Within r2SCAN+rVV10, the (102) surface of ThZnAsN (P4/nmm) (against: TiO2) is found to have a semilocal ionisation potential IP = E_vac − EV of 4.06 eV and an EA (semi-local DFT) of 3.48 eV.
Within r²SCAN, RuC (P-6m2) (no spin) is found to have a mass density of 9.58 g/cm³, a cohesive energy of 6.34 eV per atom and a D(EF) of 0.591 per eV per atom.
Within HSE06+D3, chalcopyrite BeSiSb2 is found to have a magnetic moment of 0.00 Bohr magnetons per atom.
NbSCl (#59) was studied in vdW-DF3-opt2, where its mass density equals 4.61 g/cm³, its energy above the convex hull of competing phases equals 69 meV per atom and its D(EF) equals 0.40 per eV per atom.